Computed values

- SnSiSe₃ in R3̄: r2SCAN meta-GGA (remark: doubtful: it relaxed to a cell whose proportions differ from the given one's by over 8%) hole mass (harmonic mean over directions) 0.645 m_e, shear modulus (Hill average) 12.12 GPa, Young's modulus (Hill average) 31.01 GPa, elastic constant C11 92.14 GPa, elastic constant C12 39.30 GPa, elastic constant C13 10.33 GPa
- H5NBr2 in Imm2: vdW-DF3-opt1 (remark: doubtful) hole mass (harmonic mean over directions) 1.649 m_e
- MgHgS2 in C2/m: r2SCAN meta-GGA (remark: doubtful) hole mass (harmonic mean over directions) 0.705 m_e
- BaSnN2 in I-42d: GGA-PBEsol hole mass (harmonic mean over directions) 1.235 m_e, shear modulus (Hill average) 32.25 GPa, Young's modulus (Hill average) 86.07 GPa, elastic constant C11 196.2 GPa, elastic constant C12 67.53 GPa, elastic constant C13 65.09 GPa
- CdSb2 in Pna21: optB86b-vdW hole mass (harmonic mean over directions) 0.335 m_e
- Sc₃InS₆ in R3: r²SCAN+rVV10+SOC hole mass (harmonic mean over directions) 0.522 m_e
- RbNaCa₂P₂ in P4mm: MS1 hole mass (harmonic mean over directions) 0.929 m_e
- Mg₂PdO₄ in Cmmm: WC hole mass (harmonic mean over directions) 1.923 m_e
- In₄SnO₈ in C2/m: DFT-LDA (remark: doubtful) hole mass (harmonic mean over directions) 3.585 m_e
- BaMgPH in P3m1: GLLB-SC hole mass (harmonic mean over directions) 0.766 m_e
- CaB₂Se₄ in Cccm: N12 (remark: doubtful) hole mass (harmonic mean over directions) 0.526 m_e
- Na₂AgNbO₄ in I4̄2m: GGA-PBEsol hole mass (harmonic mean over directions) 2.138 m_e, shear modulus (Hill average) 14.28 GPa, Young's modulus (Hill average) 39.49 GPa, elastic constant C11 66.52 GPa, elastic constant C12 54.42 GPa
- Zn₃TeS₂ in I2₁2₁2₁: optB88-vdW hole mass (harmonic mean over directions) 0.380 m_e
- LiTiPtAl in F-43m: r2SCAN meta-GGA (remark: doubtful) hole mass (harmonic mean over directions) 1.173 m_e
- PbZnS₂ in Pmn2₁: DFT-LDA (remark: doubtful: it relaxed to a cell whose proportions differ from the given one's by over 8%) hole mass (harmonic mean over directions) 0.711 m_e
- Li₃SO₄F in P4̄3m: GGA-PBEsol (remark: doubtful) hole mass (harmonic mean over directions) 4.657 m_e
- MgCa2S3 in Immm: DFT-LDA hole mass (harmonic mean over directions) 0.480 m_e
- La₂Y₃LiS₈ in P1: r2SCAN meta-GGA (remark: doubtful) hole mass (harmonic mean over directions) 0.673 m_e
- Rb₂LiTlI₄ in P2/m: r2SCAN meta-GGA hole mass (harmonic mean over directions) 1.050 m_e
- CsRbLiBi in P2₁/m: r2SCAN meta-GGA (remark: doubtful) hole mass (harmonic mean over directions) 2.223 m_e
- Ag₂MgSiO₄ in I4̄2m: N12 hole mass (harmonic mean over directions) 2.583 m_e
- Hf₃SSe₅ in P3m1: DFT-LDA hole mass (harmonic mean over directions) 0.240 m_e
- RbKAuP in P2₁/m: r2SCAN meta-GGA hole mass (harmonic mean over directions) 1.631 m_e
- Cs₄Li₄Te₃S in I4mm: GGA-PBEsol hole mass (harmonic mean over directions) 0.789 m_e, shear modulus (Hill average) 10.21 GPa, Young's modulus (Hill average) 25.29 GPa, elastic constant C11 39.78 GPa, elastic constant C12 0.87 GPa
- LaLi₂InO₄ in P3̄m1: GGA-PBEsol (remark: doubtful) hole mass (harmonic mean over directions) 2.190 m_e
- LuSbO₃ in R3m: GAM hole mass (harmonic mean over directions) 2.097 m_e
- Li₄IrO₄ in C2/m: r2SCAN meta-GGA (remark: not the ground state; doubtful) hole mass (harmonic mean over directions) 2.803 m_e
- Zn₅S₂Se₂Te in R3m: DFT-LDA (remark: doubtful: the gap is so narrow that the bands may be inverted) hole mass (harmonic mean over directions) 0.243 m_e
- CaCdSn₂P₄ in I4̄: r²SCAN+D3(BJ)-ATM hole mass (harmonic mean over directions) 0.331 m_e
- ordered ZnS₀.₂₅Te₀.₇₅ in Cm: GGA-PBEsol hole mass (harmonic mean over directions) 0.199 m_e, shear modulus (Hill average) 25.94 GPa, Young's modulus (Hill average) 67.25 GPa, Poisson's ratio (Hill average) 0.296, longitudinal speed of sound in a polycrystal 4.038 km/s
- Sc2In2YN5 in R-3m: r2SCAN meta-GGA hole mass (harmonic mean over directions) 0.435 m_e
- HfGeSi2O8 in Immm: DFT-LDA hole mass (harmonic mean over directions) 1.492 m_e